{"compound": "AlZnPdRh", "space_group": "P4mm", "system": "at 12 GPa", "method": "N12", "volume per atom [Å^3/atom]": 12.8}
{"compound": "brookite TiO2", "system": "-1.6% strain applied along the [001] axis", "method": "r2SCAN+D3(BJ)-ATM", "minimum optical phonon frequency ω_min at the Γ point (imaginary modes negative) [cm-1]": 123.3, "average high-frequency dielectric constant": 6.395, "directionally averaged long-wavelength refractive index": 2.529, "experiment": "unstrained TiO2 (brookite, Pbca): refractive index = 2.59; unstrained TiO2 (rutile, P42/mnm): electronic permittivity = 7.37 (weighted mean over directions)"}
{"compound": "SnSrC", "space_group": "P4/nmm", "method": "HSE12s", "minimum optical phonon frequency ω_min at the Γ point (imaginary modes negative) [cm-1]": 73.03}
{"compound": "Al2TlCo3", "space_group": "P4/mmm", "method": "r2SCAN meta-GGA", "volume per atom [Å^3/atom]": 12.8}
{"compound": "MnInSn", "space_group": "I4mm", "method": "r2SCAN meta-GGA", "minimum optical phonon frequency ω_min at the Γ point (imaginary modes negative) [cm-1]": 40.99}
{"compound": "Ag2BrCl", "space_group": "Cmmm", "method": "DFT (PBEsol)", "remark": "without LO-TO splitting", "ω_max(Γ) [cm-1]": 206}
{"compound": "MgCd3S4", "space_group": "P-43m", "method": "DFT (PBEsol)", "volume per atom [Å^3/atom]": 24.2}
{"compound": "Fe6TlGe", "space_group": "P4/mmm", "method": "MACE-MPA-0 (machine-learned potential)", "minimum optical phonon frequency ω_min at the Γ point (imaginary modes negative) [cm-1]": 76.06}
{"compound": "Ag2Y3La", "space_group": "P4/mmm", "method": "rSCAN", "average DOS within approximately ±0.2 eV of the Fermi level [states/eV per atom]": 1.052}
{"compound": "NbRb3SeTe3", "space_group": "R3m", "system": "under biaxial strain of -1.2% in the (0001) plane", "method": "evGW0@r2SCAN", "theoretical bandgap [eV]": 2.86}
{"compound": "beta-AlCo", "method": "HSEsol", "remark": "without LO-TO splitting", "ω_max(Γ) [cm-1]": 350}
{"compound": "Si5GeS12", "space_group": "C2", "method": "r2SCAN meta-GGA", "ΔHf [eV atom⁻¹]": -0.72}
{"compound": "Al2NP", "space_group": "Pmc21", "system": "at 8 GPa", "method": "DFT (PBEsol)", "theoretical bandgap [eV]": 0.52}
{"compound": "Pt6TiZn", "space_group": "P4/mmm", "method": "DFT (PBEsol)", "K0 [GPa]": 257}
{"compound": "CuRbS", "space_group": "P63/mmc", "method": "DFT (PBEsol)", "remark": "without LO-TO splitting", "ω_max(Γ) [cm-1]": 253}
{"compound": "TiAs2O6F2", "space_group": "P-3", "method": "rVV10", "K0 [GPa]": 29}
{"compound": "Ga5Sb3Te3", "space_group": "Pmm2", "method": "r2SCAN meta-GGA", "conduction-band effective mass [m_e]": 0.16}
{"compound": "Co2Fe3", "space_group": "C2/m", "system": "+2.4% biaxial strain in the (001) plane, other dimensions held", "method": "HSE06 hybrid DFT", "theoretical bandgap [eV]": 0.00}
{"compound": "AlCuPdIr", "space_group": "F-43m", "method": "DFT (PBEsol)", "minimum optical phonon frequency ω_min at the Γ point (imaginary modes negative) [cm-1]": 155.6}
{"compound": "MgHg3S2Te2", "space_group": "R3m", "method": "vdW-DF2", "minimum optical phonon frequency ω_min at the Γ point (imaginary modes negative) [cm-1]": 16.58}
{"compound": "TiHf2SiC4", "space_group": "P3m1", "method": "SevenNet-l3i5 (machine-learned potential)", "elastic stiffness constant C44 [GPa]": 36.29, "Hill-averaged Poisson ratio": 0.389, "longitudinal acoustic velocity (polycrystalline average) [km s⁻¹]": 5.250, "transverse sound velocity vt of the polycrystalline aggregate [km s⁻¹]": 2.241, "Debye temperature from elastic wave velocities [K]": 314.3}
{"compound": "BeSrSbH", "space_group": "P3m1", "method": "r2SCAN meta-GGA", "conduction-band effective mass [m_e]": 0.47}
{"compound": "SnGe2SiO8", "space_group": "P-4", "method": "r2SCAN meta-GGA", "K0 [GPa]": 24}
{"compound": "monoclinic AgCNS", "system": "sheared by +1.5% between the [010] and [100] axes", "method": "GAM", "average high-frequency dielectric constant": 4.323, "directionally averaged long-wavelength refractive index": 2.079}